At the SCAN+rVV10 level, Pt3Fe5 (I4/mmm, tetragonal) (on the lattice of Fe5Co3) shows a calculated band gap of 0.00 eV.
At the GGA-PBEsol level, Fe3CrNb2 (P6_3/mmc, hexagonal) (+1.2% uniaxial strain along [0001]) shows a D(E) averaged from about 0.4 eV below to about 0.4 eV above EF of 1.351 states/eV per atom, a spin polarization around the Fermi energy of -11.59 %, a maximum site-projected spin moment of 0.778 Bohr magnetons, a strain energy per atom of 1.607 meV/atom and a longitudinal stress in uniaxial tension (+) or compression (−) of 3.370 GPa.
At the optB88-vdW level, Bi2In (P6/mmm, hexagonal) (-0.8% uniaxial strain along [1-100]) shows a calculated band gap of 0.00 eV.
At the HSE level, Al3Cu2NiZrSc2 (Amm2, orthorhombic) (+1.5% biaxial strain in the (100) plane) shows a D(E) averaged from about 0.2 eV below to about 0.2 eV above EF of 0.358 states/eV per atom and an average of the two in-plane principal stresses (tension taken as positive) of 1.858 GPa.
According to r²SCAN, Cs2Na2Mg4Sb3As (I4mm) has a directionally averaged hole effective mass (harmonic mean) of 0.549 mₑ, a Hill shear modulus of 8.65 GPa, an aggregate Young's modulus Y (VRH) of 22.44 GPa, a C11 of 44.56 GPa and a C12 of 12.38 GPa.
At the r²SCAN level, Sn3CGe2 (P-4m2, tetragonal) (+1.5% uniaxial strain along [001]) shows a cell volume per atom of 24.2 Å3/atom.
At the GGA-PBEsol level, NbTa3Rb4O12 (Im-3m, cubic) (remark: doubtful) shows a directionally averaged hole effective mass (harmonic mean) of 1.406 mₑ.
At the HSE level, PdNi3 (I4/mmm, tetragonal) (no spin) shows a cell volume per atom of 11.7 Å3/atom.
According to vdW-DF-cx, C13H16Ru (P2_12_12_1, orthorhombic) (at 4 GPa) has an electron effective mass m* of 4.00 mₑ.
According to CHGNet 0.3.0 (machine-learned potential), NaLiMgZrSe4 (P2/m) (-1% uniaxial strain along [100]) has a cell volume per atom of 22.5 Å3/atom.
At the EAM (force field) level, Ni9Co2Fe (P4/mmm, tetragonal) shows a C44 of 119.0 GPa, a Poisson's ratio (Hill) of 0.308, a polycrystalline longitudinal sound velocity of 5.586 km s⁻¹, a transverse wave speed cT in a polycrystalline solid of 2.944 km s⁻¹ and a Debye temperature from elastic constants of 440.7 K.
At the GGA-PBEsol level, SnHgCd2Te4 (P1, triclinic) shows a directionally averaged hole effective mass (harmonic mean) of 0.340 mₑ.